Computed values

| crystal | system | functional | remark | result |
|---|---|---|---|---|
| OH-terminated amorphous TiO2 (4.1 OH nm⁻²) | reaction [C6H6N]* + MoO2Cl2 → Cl* + [C6H6N]MoO2Cl at a full inhibitor layer of aniline (bound by aniline + OH* → C6H6N* + H2O; 2.7 per nm²), less one molecule per cell,, in-plane cell area 1.46 nm², pressure of the gas 10 Pa | transition-state theory on HSE06-D3(BJ)//r²SCAN+rVV10 | not checked against measurements; one patch of a glass that a learned potential made; the separated products may be too high; with estimated vibrations | Arrhenius activation energy of the gaseous product's desorption step, 400 °C 1.12 eV; log10 of the desorption rate constant of the gaseous product in s⁻¹ at 400 °C 10.5 |
| methylated amorphous SiO2 (a model of SiOCH), with 2.8 Si-CH3 and 1.4 OH per nm² | reaction O-H* + Ru(EtCp)(dmpd) → O-Ru(EtCp)* + Hdmpd (Ru(EtCp)(dmpd) = (2,4-dimethylpentadienyl)(ethylcyclopentadienyl)ruthenium) at a full inhibitor layer of (dimethylamino)trimethylsilane (bound by SiMe3(NMe2) + H* → SiC3H9* + C2H7N; 0.7 per nm²), 1.45 nm² cell, gas at 10 Pa | transition-state theory on r²SCAN+rVV10 | not checked against measurements; one patch of a glass that a learned potential made; the slab may have a lower form; with estimated vibrations | Arrhenius activation energy of the gaseous product's desorption step, 250 °C 1.56 eV; log10 of the attempt frequency for desorption of the volatile product in s⁻¹ at 250 °C 19.7; log10 of the desorption rate constant of the gaseous product in s⁻¹ at 250 °C 4.7 |
| a-Si3N4 with 4.3 NH2/nm² and 4.3 NH/nm² | reaction N-H* + MoO2Br2 → N-MoO2Br* + HBr at a full inhibitor layer of acetylacetone (enol) (bound by Hacac + NH2* → C5H7O2* + NH3; 3.4 per nm²), in-plane cell area 1.16 nm², pressure of the gas 10 Pa | transition-state theory on rev-vdW-DF2//r²SCAN+rVV10 | not checked against measurements; its edge-sharing tetrahedra may be unusually reactive; one patch of a glass that a learned potential made; other bonds change too; the separated products may be too high; the slab has a lower form; with estimated vibrations | Arrhenius activation energy of the gaseous product's desorption step, 400 °C 0.50 eV; log10 of the desorption rate constant of the gaseous product in s⁻¹ at 400 °C 11.7 |
| OH-terminated amorphous Al2O3 (7.2 OH nm⁻²) | reaction OH* + Si(nBu)(OH)3 → C4H11O3Si* + H2O (Si(nBu)(OH)3 = butyltrihydroxysilane), in-plane cell area 1.11 nm², pressure of the gas 10 Pa | transition-state theory on rev-vdW-DF2//r²SCAN+rVV10 | not checked against measurements; one patch of a glass that a learned potential made; the slab has a lower form; with estimated vibrations | Arrhenius activation energy of the gaseous product's desorption step, 250 °C 0.85 eV; log10 of the desorption rate constant of the gaseous product in s⁻¹ at 250 °C 8.0 |
| OH-terminated amorphous InGaZnO4 (6.9 OH nm⁻²) | reaction [C6H6N]* + MoO2Cl2 → Cl* + [C6H6N]MoO2Cl at a full inhibitor layer of aniline (bound by aniline + OH* → C6H6N* + H2O; 4.3 per nm²), in-plane cell area 1.16 nm², pressure of the gas 10 Pa | transition-state theory on optB88-vdW//r²SCAN+rVV10 | not checked against measurements; one patch of a glass that a learned potential made; the slab has a lower form; with estimated vibrations | Arrhenius activation energy of the gaseous product's desorption step, 400 °C 0.90 eV; log10 of the desorption rate constant of the gaseous product in s⁻¹ at 400 °C 11.3 |
| OH-terminated amorphous Ta2O5 (4.7 OH nm⁻²) | reaction O-H* + RuCpEt(CO)2 → O-Ru(C5H5)(CO)2* + C2H6 (RuCpEt(CO)2 = dicarbonyl(cyclopentadienyl)(ethyl)ruthenium), in-plane cell area 1.27 nm², pressure of the gas 10 Pa | transition-state theory on optB88-vdW//r²SCAN+rVV10 | not checked against measurements; one patch of a glass that a learned potential made; the slab has a lower form | Arrhenius activation energy of the gaseous product's desorption step, 250 °C 0.21 eV; log10 of the desorption rate constant of the gaseous product in s⁻¹ at 250 °C 11.9 |
| Cu2O(100) slab with 5.6 bridge-bonded OH per nm² (native Cu oxide model) | reaction O-H* + Ru(EtCp)(dmpd) → O-Ru(EtCp)* + Hdmpd (Ru(EtCp)(dmpd) = (2,4-dimethylpentadienyl)(ethylcyclopentadienyl)ruthenium), in-plane cell area 1.43 nm², pressure of the gas 10 Pa | transition-state theory on optB88-vdW//r²SCAN+rVV10 | not checked against measurements | Arrhenius activation energy of the gaseous product's desorption step, 250 °C 0.80 eV; log10 of the desorption rate constant of the gaseous product in s⁻¹ at 250 °C 12.0 |
| OH-terminated amorphous HfO2 (6.7 OH nm⁻²) | reaction O-H* + Ru(EtCp)2 → O-Ru(EtCp)* + EtCpH (Ru(EtCp)2 = bis(ethylcyclopentadienyl)ruthenium) at a full inhibitor layer of trimethoxy(propyl)silane (bound by Si(nPr)(OMe)3 + H* → SiC5H13O2* + CH4O; 2.5 per nm²), less one molecule per cell,, in-plane cell area 1.19 nm², pressure of the gas 10 Pa | transition-state theory on HSE06-D3(BJ)//r²SCAN+rVV10 | not checked against measurements; a surface atom is drawn up, over an unknown barrier; one patch of a glass that a learned potential made; the separated products may be too high; with estimated vibrations | Arrhenius activation energy of the gaseous product's desorption step, 250 °C 1.17 eV; log10 of the desorption rate constant of the gaseous product in s⁻¹ at 250 °C 7.4 |
| bare TiN(100) | reaction [C2H5O]* + Mo(PhEt)2 → [C2H5O]Mo(PhEt)* + PhEt (Mo(PhEt)2 = bis(ethylbenzene)molybdenum) at a full inhibitor layer of ethanol (bound by EtOH → C2H5O* + ½ H2; 6.7 per nm²), less one molecule per cell,, 1.78 nm² cell, gas at 10 Pa | transition-state theory on r²SCAN+rVV10 | not checked against measurements; the separated products may be too high; with estimated vibrations | Arrhenius activation energy of the gaseous product's desorption step, 250 °C 0.46 eV; log10 of the attempt frequency for desorption of the volatile product in s⁻¹ at 250 °C 16.2; log10 of the desorption rate constant of the gaseous product in s⁻¹ at 250 °C 11.8 |
| clean Ru(0001) | reaction C4H9S* + H2 → BuSH + H* at a full inhibitor layer of butanethiol (bound by BuSH → C4H9S* + ½ H2; 5.7 per nm²), in-plane cell area 1.57 nm², pressure of the gas 10 Pa | transition-state theory on optB88-vdW//r²SCAN+rVV10 | r2SCAN+rVV10 missed its lab check on layers' densities and losses | Arrhenius activation energy of the gaseous product's desorption step, 250 °C 1.01 eV; log10 of the desorption rate constant of the gaseous product in s⁻¹ at 250 °C 9.3 |
| amorphous Si2N2O with surface coverages of 1.7 nm⁻² for NH2, 3.4 nm⁻² for OH and 3.4 nm⁻² for NH | reaction O-H* + MoCl5 → O-MoCl4* + HCl at a full inhibitor layer of (dimethylamino)trimethylsilane (bound by SiMe3(NMe2) + H* → SiC3H9* + C2H7N; 2.5 per nm²), less one molecule per cell,, in-plane cell area 1.18 nm², pressure of the gas 10 Pa | transition-state theory on rev-vdW-DF2//r²SCAN+rVV10 | not checked against measurements; its edge-sharing tetrahedra may be unusually reactive; one patch of a glass that a learned potential made; the slab has a lower form; with estimated vibrations | Arrhenius activation energy of the gaseous product's desorption step, 400 °C 0.26 eV; log10 of the desorption rate constant of the gaseous product in s⁻¹ at 400 °C 10.8 |